ordered Ga0.5Al1.5O3 (space group R3, No. 146), neutral Ga vacancy defect (v_Ga), relative to the pure elements, supercell of 40 atoms; GGA-PBEsol; formation enthalpy: 9.07 eV
rubidium tungstate (space group P-1, No. 2), neutral O vacancy defect (v_O) (site 1 of 3), periodic cell with 28 atoms; GGA-PBEsol; calculated largest energy gap near the Fermi level: 2.445 eV; calculated energy gap between occupied and unoccupied states: 2.445 eV
SrCdF4 (space group P4/mmm, No. 123); r²SCAN; average electron effective mass: 0.50 m_e
SnCdTe2 (space group R-3m, No. 166), neutral Te vacancy defect (v_Te), relative to the pure elements, supercell of 28 atoms; GGA-PBEsol; formation enthalpy: 1.84 eV
cubic perovskite strontium titanate, Bi atom occupying a Ti lattice site (Bi_Ti), 1/8 substitution; GGA-PBE (remark: doubtful); total spin moment ms of the cell: 0.407 μ_B; largest local magnetic moment (spin contribution): 0.056 μ_B
zinc silicon nitride (space group R3m, No. 160), Al atom occupying a Si lattice site (Al_Si), 1/7 substitution; PBEsol+D3(BJ) (remark: doubtful); total spin moment ms of the cell: 0.060 μ_B; largest local magnetic moment (spin contribution): 0.012 μ_B
MnFe3Ni12 (space group P4/mmm, No. 123), Co atom occupying a Ni lattice site (Co_Ni) (site 2 of 5), 8.33% Co substitution; GGA-PBEsol; average DOS within approximately ±0.4 eV of the Fermi level: 0.909 states/eV per atom; DOS spin polarization near EF: -33.46 %; total spin moment ms of the cell: 19.52 μ_B; largest local magnetic moment (spin contribution): 2.860 μ_B
K4PtGeF12 (space group P-3m1, No. 164); GGA-PBEsol; a-axis length: 5.699 Å; c-axis length: 9.263 Å